Calculated properties

compound, space group, system, theory, remark, result
Y-substituted wurtzite AlN (25% cation-site substitution), -, "no applied stress, one SQS realization with cell contents Al36Y12N48", DFT-PBEsol, -, static permittivity perpendicular to c (at fixed strain) 10.37; static permittivity along c (at fixed strain) 13.34
Se interstitial inside the layer of free-standing monolayer 2H-MoSe2, -, -, r2SCAN+rVV10, the same atoms are lower as another defect; not checked against measurements, formation energy when neutral (from solid Se) 5.47 eV; formation energy when neutral (Mo-rich) 6.50 eV; formation energy when neutral (Se-rich) 5.47 eV
zincite (ZnO), -, lead-for-zinc substitution, DFT-HSE06, -, emission width at 300 K (electron capture at charge +2) 0.55 eV
interstitial hydrogen in amorphous indium zinc oxide (In:Zn = 1:1), -, "-1 charge state, OH with O bonded to Zn×3 (1.96/2.03/2.04 Å), d(H···O) = 1.49 Å to the next O", DFT-r2SCAN, a learned potential made the glass; this method's wavenumbers just missed their lab check, harmonic O-H stretch wavenumber 2427 cm-1; O-H bond length 1.031 Å; Bader charge of H 0.64 e
appearance of Cl⁺ from gaseous HCOCl under electron impact (co-products: HCO + 2 e⁻), -, -, PBE0-D3(BJ)//ωB97X-D3(BJ), not checked against measurements, thermochemical threshold energy at 0 K 16.56 eV
metathesis reaction MoO2F2 + AlCl3 → MoO2ClF + AlCl2F in the gas phase, -, -, ωB97M-V//ωB97X-D3(BJ), not checked against measurements, reaction enthalpy at 298 K -21.4 kJ/mol; Gibbs energy of reaction at 100 °C and 1 bar -26.9 kJ/mol; Gibbs energy of reaction at 200 °C and 1 bar -28.4 kJ/mol; Gibbs energy of reaction at 300 °C and 1 bar -29.9 kJ/mol; Gibbs energy of reaction at 400 °C and 1 bar -31.4 kJ/mol
"CHNH* → HCN* + H* step on the Si-terminated RhSi(011) slab (MnP prototype, axes b < a < c)", -, -, harmonic transition-state theory on rev-vdW-DF2, this method missed its lab check on barriers, "log10 of the forward rate constant in s⁻¹ (200 °C) -0.4; log10 of the forward rate constant in s⁻¹ (300 °C) 1.9; log10 of the forward rate constant in s⁻¹ (400 °C) 3.6; log10 of the backward rate constant in s⁻¹ (300 °C, per site at unit coverages) 5.7"
T-phase (P42/nmc) ZrO2 (101) film with 5 layers of metal ions and vacuum on both sides, -, "orientation given for a 3.6 × 3.6 × 5.2 Å bulk cell, 1 × 2 nitrogen atoms replacing 1 × 3 oxygen atoms per 45 Å² cell on each face", one-shot HSE06 on r2SCAN+rVV10 orbitals and geometries, this method missed its lab check; it may have no barrier to the lower form; only metastable; the k-mesh can miss a band edge, "ionisation energy (from the bulk band edge, face with the higher vacuum level) 8.00 eV; ionisation energy (from the bulk band edge, face with the lower vacuum level) 7.65 eV"
β-Si3N4, P63/m, "Se on N's site, on the N site with 3 Si neighbours at a mean 1.74 Å, net spin 0 μB at charge +1 and 1 μB at charge 0, in a metastable form at charge 0", HISS, one charge is never the lowest (negative U); this method missed its lab check, transition level above valence band (+1/0) 5.19 eV; transition level below conduction band (+1/0) 1.44 eV
antipolar orthorhombic (Pbca) ZrO2 with Sc on 3.12% of the cation sites and Nb on 3.12% of the cation sites, -, "stress-free, one quasi-random Zr30ScNbO64 cell", DFT-PBEsol, not checked against measurements, shortest edge of the pseudocubic cell 5.014 Å; middle edge of the pseudocubic cell 5.066 Å; longest edge of the pseudocubic cell 5.241 Å
star-C4 adsorbed on Al/Sc-terminated Al3Sc(111), -, star-C4: three bare carbon atoms around a fourth, rev-vdW-DF2, this method missed its lab check, formation energy (against CH4(g) and H2(g)) 6.78 eV
Sr(C5Me5)2 adsorbed on α-cristobalite SiO2(101) with 4.9 single silanols per nm², -, "non-dissociative adsorption, θ = 0.61 nm⁻²", HSE06-D3//r2SCAN+rVV10, "the same calculation in r2SCAN+rVV10 missed its lab check; at best metastable, as a reacted form is lower in r2SCAN+rVV10", adsorption energy (negative if bound) -1.35 eV
Ru(0001) (clean surface), -, "reaction [C5H14NSi]* + Ta(NMe2)5 → NMe2* + [C5H14NSi]Ta(NMe2)4* (Ta(NMe2)5 = pentakis(dimethylamido)tantalum) at a full inhibitor layer of (dimethylamino)trimethylsilane (bound by SiMe3(NMe2) → SiC5H14N* + ½ H2; 1.9 per nm²), 1.57 nm² slab cell, gas phase at 10 Pa", transition-state theory on rev-vdW-DF2//r2SCAN+rVV10, "not checked against measurements; from a constrained structure, not a true saddle; the final products' energy is unknown; with estimated vibrations", "log10 of the net rate per site in s⁻¹, ignoring competing reactions (150 °C) -40.4; log10 of the net rate per site in s⁻¹, ignoring competing reactions (250 °C) -34.0; log10 of the net rate per site in s⁻¹, ignoring competing reactions (350 °C) -29.6"
baddeleyite-type HfO2, -, "defect pair of a nitrogen-for-oxygen substitution and an aluminum-for-hafnium substitution, charge -1, spin 1/2, on the O site with 3 Hf at a mean 2.08 Å, about C1 symmetry, nucleus: Al with 5 O at 1.85 to 2.12 Å and 1 N at 1.99 Å, part of the defect, 1.99 Å from the atom with the most spin", DD-PBE0 on HSE06 geometries, this charge is never the stable one, quadrupole coupling eQVzz/h of ²⁷Al 4.61 MHz; net spin on the atom (in its Voronoi cell) -0.004 electrons
orthorhombic TiSi2, Fddd, "C trapped at a vacancy of Ti, relative to the defect-free crystal, C adjacent to 4 Si, CH4 as C source and H2 as by-product, pure Ti as reservoir for the removed Ti", RPBE on rescaled r2SCAN geometries, not checked against measurements, solution energy (without zero-point energy) 6.69 eV; solution energy (with zero-point energy from r2SCAN) 6.14 eV
antipolar o-HfO2 (Pbca) with 3.12% Mn cation substitution compensated by 1.56% vacancies on the O sublattice, -, "no applied stress, one SQS realization with cell contents Hf31MnO63", r2SCAN+rVV10, -, mean Bader charge of Mn 1.50 e; mean Bader charge of Hf 2.73 e; mean Bader charge of O -1.37 e
"adsorbed H atom on I-precovered Ir(111), I precoverage 6.8 × 10¹⁴ cm⁻²", -, surface cell area 1.03 nm², optB88-vdW//rev-vdW-DF2, the same calculation in rev-vdW-DF2 missed its lab check on clean surfaces, formation energy (against H2(g)) 0.04 eV; change in adsorption energy from the clean surface (positive if weaker) 0.51 eV
amorphous indium gallium zinc oxide with an atomic ratio of In:Ga:Zn = 2:2:1, -, "O atom (bonded to 2 Ga and 1 Zn; 1.95 Å from the defect) at interstitial H (charge +1; as a hydroxyl; nearest metals Zn at 2.4 Å, In at 2.4 Å, Zn at 2.6 Å, Ga at 2.7 Å and Zn at 2.9 Å)", LAK on r2SCAN geometries, such values missed their lab check; a learned potential made the glass, quadrupole coupling C_Q of ¹⁷O 4.67 MHz
"initially bare Si0.5Ge0.5(100), with buckled dimers (p(2×2)), after adsorbing 4.9 HCl per nm²", -, "removal of one surface atom as GeCl4(g), 1.23 nm² surface cell", rev-vdW-DF2//r2SCAN+rVV10, "not checked against measurements; a rebuilt layer, which a real surface needn't reach; an upper bound; one random arrangement of the alloy", "removal energy (at the easiest site found, with any ligands taken from the surface) 4.53 eV"
the reaction (Cp)* → CHCHCHCHCH* on Co/Si-terminated CoSi(100), -, -, harmonic transition-state theory on optB88-vdW//rev-vdW-DF2, "the same calculation in rev-vdW-DF2 missed its lab check on barriers; the barrier may be too low, as DFT didn't follow the whole path", log10 of the forward rate constant in s⁻¹ (200 °C) 2.0; log10 of the forward rate constant in s⁻¹ (300 °C) 3.9; log10 of the forward rate constant in s⁻¹ (400 °C) 5.3; log10 of the backward rate constant in s⁻¹ (300 °C) 6.1
wurtzite AlN with B on 25% of the cation sites, -, "stress-free, one quasi-random Al36B12N48 cell", r2SCAN+rVV10, not checked against measurements, lattice constant a 2.973 Å; lattice constant c 4.800 Å
"yttrium-doped zinc blende Al0.75Sc0.25N, 16.7 at.% on the cation sublattice", -, "no applied stress, one SQS realization with cell contents Al28Sc12Y8N48", DFT (LDA), not checked against measurements, lattice constant a 4.592 Å
Ta2O5 with an amorphous structure, -, "reaction Ta-O + H2 → Ta-H + H-O of one molecule with one Ta-O bond, product of attack on a representative 2.02 Å Ta–O bond, attacked Ta initially coordinated by 6 O, leaving O by 2 Ta at 167° to that bond", r2SCAN+rVV10, a learned potential made the glass; other bonds change too; reducing the cations instead may be far more favourable; the attacked bond doesn't fully break, distance from the attacked Ta to the leaving O 2.15 Å; distance from the attacked Ta to the molecule's attacking H 2.01 Å; distance from the molecule's attacking H to the transferred H 3.07 Å; distance from the leaving O to the transferred H 0.97 Å
gaseous Ga(NCO)3, -, name: tris(isocyanato)gallium, ωB97X-D3(BJ), -, zero-point energy 1.112 eV